First-principles data

[HSE06 hybrid DFT] trigonal PbBiReO7 (P-3): calculated min. direct gap = 3.37 eV
[DFT (PBE)] tetragonal Pt2B2O (001) (I4/mmm): γ_surf = 1.31 J/m²
[an optimally tuned hybrid (PBE-based)] calcite-type GaBO3: SR exact-exchange weight from optimal tuning = 30.2 %, spread of the WF selected for tuning = 0.88 Å²
[r2SCAN meta-GGA] rhombohedral LiTmS2 (R-3m): average volume per atom = 19.7 Å³/atom
[VASP (PBEsol, Makov-Payne)] fourfold vacancy beside Al and Mg in Y2O3 at Δμ(O) = −4 eV: trap depth of the first electron = 0.834 eV, correlation energy (U) = 0.299 eV
[DFT (PBE)] cubic SmRh (Pm-3m), nonmagnetic calculation: ρ_calc = 9.80 g/cm^3, DOS at the Fermi level = 0.63 per eV per atom
[r²SCAN+rVV10] monoclinic PdTaVS6 (Cm): average volume per atom = 18.6 Å³/atom
[DFT (PBEsol)] −0.5%-strained Si-face 3C-SiC(111) terminated with H, OLi and SiH3 in a 1:1:1 ratio (remark: counted from the hydrogen-terminated face): change in surface stress = -0.296 N/m